DFT results

Crystal & Case & Method & Remark & Result \\
\hline
Er replacing Al at the 180° (11$\bar{2}$0) DW in wurtzite-phase AlN & the armchair inversion boundary, charge 0, one defect per 107 Å² of wall, wall moving held flat & r2SCAN on r2SCAN+rVV10 geometries & not checked against measurements & energy barrier for the DW to step through the point defect, easy direction of motion 1.865 eV; energy barrier for the DW to step through the point defect, hard direction of motion 1.865 eV; ΔE$_{barrier}$ for the DW to pass the defect, overall, easier direction 2.169 eV; overall energy barrier for the domain wall to pass the defect, harder direction 2.169 eV; energy barrier for moving the defect-free domain wall over the same wall area 2.048 eV \\
Gd replacing Ga at the 180° (21$\bar{3}$0) DW in wurtzite-phase GaN & an IDB* with a kink every 2½ cells, whose step moves those kinks, charge 0, one defect per 87 Å² of wall & PBEsol on r2SCAN+rVV10 geometries & not checked against measurements & energy barrier for the DW to step through the point defect, easy direction of motion 0.804 eV; energy barrier for the DW to step through the point defect, hard direction of motion 0.820 eV; ΔE$_{barrier}$ for the DW to pass the defect, overall, easier direction 1.230 eV; overall energy barrier for the domain wall to pass the defect, harder direction 1.316 eV; energy barrier for moving the defect-free domain wall over the same wall area 1.095 eV \\
Mn replacing Al at the 180° (11$\bar{2}$0) DW in wurtzite-phase AlN & the armchair inversion boundary, charge -1, one defect per 107 Å² of wall, wall moving held flat & HSE06 on r2SCAN+rVV10 geometries & not checked against measurements; uncorrected for its images' field, which can attract the wall & energy barrier for the DW to step through the point defect, easy direction of motion 1.930 eV; energy barrier for the DW to step through the point defect, hard direction of motion 1.930 eV; ΔE$_{barrier}$ for the DW to pass the defect, overall, easier direction 2.123 eV; overall energy barrier for the domain wall to pass the defect, harder direction 2.123 eV \\
N impurity replacing O at the 180° DW on (010) in the polar o-phase (Pca2_1) of HfO$_{2}$ & with the tetragonal pattern kept and the polar layers in register, at +1% biaxial strain across the polar axis, charge -1, defect at (0.25, 0.75, 0.25) of the non-polar parent's cell, 3-fold O site, one defect per 53 Å² of wall, wall moving with oxygen staying in its cation tetrahedron & r2SCAN+rVV10 & not checked against measurements; uncorrected for its images' field, which can attract the wall & energy barrier for the DW to step through the point defect, easy direction of motion 0.061 eV; energy barrier for the DW to step through the point defect, hard direction of motion 0.063 eV; ΔE$_{barrier}$ for the DW to pass the defect, overall, easier direction 0.399 eV; overall energy barrier for the domain wall to pass the defect, harder direction 0.400 eV \\
In in place of Al at the 180° domain wall on (21-30) in wurtzite AlN & an IDB* with a kink every 2½ cells, whose step moves those kinks, charge 0, one defect per 123 Å² of wall & r2SCAN+rVV10 & not checked against measurements & energy barrier for the DW to step through the point defect, easy direction of motion 1.384 eV; energy barrier for the DW to step through the point defect, hard direction of motion 1.394 eV; ΔE$_{barrier}$ for the DW to pass the defect, overall, easier direction 1.705 eV; overall energy barrier for the domain wall to pass the defect, harder direction 1.718 eV; energy barrier for moving the defect-free domain wall over the same wall area 1.518 eV \\
Nb impurity replacing Hf at the 180° DW on (010) in the polar o-phase (Pca2_1) of HfO$_{2}$ & with the tetragonal pattern kept and the polar layers in register, charge +1, defect at (0, 0, 0) of the non-polar parent's cell, one defect per 53 Å² of wall, wall moving with oxygen staying in its cation tetrahedron & LDA on r2SCAN+rVV10 geometries & not checked against measurements; uncorrected for its images' field, which can attract the wall; may be far too low, as this method favours a form midway through the step & energy barrier for the DW to step through the point defect, easy direction of motion 0.325 eV; energy barrier for the DW to step through the point defect, hard direction of motion 0.339 eV \\
Mg impurity replacing Hf at the 180° DW on (010) in the polar o-phase (Pca2_1) of HfO$_{2}$ & with the tetragonal pattern kept and the polar layers in register, charge -2, defect at (0, 0, 0) of the non-polar parent's cell, one defect per 53 Å² of wall, wall moving with oxygen staying in its cation tetrahedron & HSE06 on r2SCAN+rVV10 geometries & not checked against measurements; uncorrected for its images' field, which can attract the wall & energy barrier for the DW to step through the point defect, easy direction of motion 0.128 eV; energy barrier for the DW to step through the point defect, hard direction of motion 0.331 eV; ΔE$_{barrier}$ for the DW to pass the defect, overall, easier direction 0.412 eV; overall energy barrier for the domain wall to pass the defect, harder direction 0.429 eV \\
vacancy of oxygen at the 180-degree domain wall on (010) in polar orthorhombic (Pca21) HfO$_{2}$ & with the tetragonal pattern reversed and the polar layers in register, which is locally Pbca, at -2% biaxial strain across the polar axis, charge 0, defect at (0.25, 0.75, 0.25) of the non-polar parent's cell, 3-fold O site, one defect per 52 Å² of wall, wall moving with oxygen crossing the cation plane & r2SCAN+rVV10 & not checked against measurements & energy barrier for the DW to step through the point defect, easy direction of motion 0.617 eV; energy barrier for the DW to step through the point defect, hard direction of motion 0.695 eV; ΔE$_{barrier}$ for the DW to pass the defect, overall, easier direction 0.809 eV; overall energy barrier for the domain wall to pass the defect, harder direction 0.826 eV; energy barrier for moving the defect-free domain wall over the same wall area 0.739 eV \\
Al_Zr–V_O pair at the 180° (010) DW in polar o-phase ZrO$_{2}$ (Pca2_1) & with the tetragonal pattern reversed and the polar layers in register, which is locally Pbca, charge +1, defect at (0, 0, 0) and (-0.25, -0.25, -0.25) of the non-polar parent's cell, 3-fold O site, one defect per 54 Å² of wall, wall moving with oxygen crossing the cation plane & r2SCAN+rVV10 & not checked against measurements; the defect partly reverses its neighbours; the defect changes its form as the wall passes; a layer can be half reversed, so the wall's places are only nominal; a lower form, in which an atom hops or much of the host moves, isn't counted; uncorrected for its images' field, which can attract the wall & energy barrier for the DW to step through the point defect, easy direction of motion 0.544 eV; energy barrier for the DW to step through the point defect, hard direction of motion 0.664 eV; ΔE$_{barrier}$ for the DW to pass the defect, overall, easier direction 1.003 eV; overall energy barrier for the domain wall to pass the defect, harder direction 1.405 eV \\
Ge replacing Ga at the 180° (21$\bar{3}$0) DW in wurtzite-phase GaN & an IDB* with a kink every 2½ cells, whose step moves those kinks, charge +1, one defect per 87 Å² of wall & r2SCAN on r2SCAN+rVV10 geometries & not checked against measurements; uncorrected for its images' field, which can attract the wall & energy barrier for the DW to step through the point defect, easy direction of motion 1.340 eV; energy barrier for the DW to step through the point defect, hard direction of motion 1.341 eV; ΔE$_{barrier}$ for the DW to pass the defect, overall, easier direction 1.341 eV; overall energy barrier for the domain wall to pass the defect, harder direction 1.403 eV \\